crystal	symmetry	case	method	remark	E_f [eV]
SnGeSi4	P-1	neutral Si-on-Ge antisite, 36-atom cell, from the pure elements	PBEsol	-	0.03
WNbTe4	P-6m2	neutral point defect V_Te (next to 3 Nb), 24-atom simulation cell, with respect to the elemental phases	r²SCAN+rVV10	doubtful: it includes the strain energy of another functional's geometry	1.96